Simulation summary

| crystal | method | remark | vacancy formation energy of Ti [eV] |
|---|---|---|---|
| Ti self-diffusion along the (11-21)[1-100] symmetric tilt grain boundary in hcp Ti | r²SCAN | this method missed its lab check | 1.74 |